[HSE06-D3(BJ)//r²SCAN+rVV10 with a CCSD(T) cluster correction] (101) surface of α-cristobalite SiO2 with 4.9 Q³ silanols per nm², reaction O-In(NMe2)2* + NH3 → O-In(NH2)(NMe2)* + HNMe2 (co-reactant's ligand exchange; following O-H* + In(NMe2)3 → O-In(NMe2)2* + HNMe2; the grafted In is bonded to one O and one OH of the surface), A_cell = 1.63 nm² (remark: r2SCAN+rVV10 missed its lab check on barriers; a barrierless path may exist; a higher saddle may lie on the way; a lower path may exist; the saddle covers only a later part of the step; the starting surface has a lower form): energy barrier relative to the adsorbed reactants = 0.42 eV, TS energy relative to isolated reactants = -0.42 eV